Calculated properties

Compound; Symmetry; Case; Theory; Remark; Result
Kr; P63/mmc; +2% uniaxial strain along [1-100]; LDA; doubtful; harmonic mean of the directional hole effective masses 1.502 m₀
C20H16Br2; P-1; at a pressure of 4.5 GPa; r2SCAN+D3(BJ); doubtful; harmonic mean of the directional hole effective masses 2.067 m₀
Al5PSb4; R3m; (0001)-plane biaxial strain: +0.5%; OFR2; -; harmonic mean of the directional hole effective masses 0.220 m₀
LaNaCs2F6; I4/m; -; HSE06; doubtful; harmonic mean of the directional hole effective masses 6.270 m₀
AlGa2B3N6; P-62m; -; r2SCAN+D3(BJ); doubtful; harmonic mean of the directional hole effective masses 0.694 m₀
ScCaRaSbO6; F-43m; -; LAK; doubtful; harmonic mean of the directional hole effective masses 1.314 m₀
HgLiRbTe2; I-4m2; -; r²SCAN; -; "harmonic mean of the directional hole effective masses 0.296 m₀; arithmetic mean of the Voigt and Reuss shear moduli 9.88 GPa; Young's modulus (Voigt–Reuss–Hill average) 25.49 GPa; elastic modulus C11 46.51 GPa; elastic modulus C12 6.09 GPa"
C28H12F4N4O2S2; P-1; -; LDA; doubtful: the gap is so narrow that the bands may be inverted; harmonic mean of the directional hole effective masses 1.936 m₀
C6H10S2; P21/c; (001)-plane biaxial strain: +1.5%; r2SCAN+D3(BJ); -; harmonic mean of the directional hole effective masses 1.594 m₀
InGaZnO4; R3m; +3% biaxial strain in the (11-20) plane, other dimensions held; GAM; -; "harmonic mean of the directional hole effective masses 1.125 m₀; strain-induced change in total energy 19.82 meV per atom; average in-plane stress (tensile positive) 8.598 GPa"
CsPbCO3H; P-6m2; at a pressure of 1.5 GPa; LDA; -; harmonic mean of the directional hole effective masses 0.084 m₀
pyrite-type PtN2; -; (001)-plane biaxial strain: +0.8%; r2SCAN+D3(BJ)+SOC; doubtful; harmonic mean of the directional hole effective masses 0.298 m₀